Computed values

interstitial H atom in the vicinity of the a-La2O3/a-HfO2 interface, 3.8 Å inside a-HfO2 from interface 1, coordinated by 1 O (q = +1) or by 2 Hf and 2 La (q = -1) / TASK (remark: one site in one model; shallow levels aren't counted; its depth differs with its charge) / lowest-formation-energy charge state with the Fermi level at the valence band edge of amorphous La2O3: 1 e / stable defect charge for the Fermi level at the bottom of the conduction band of amorphous La2O3: -1 e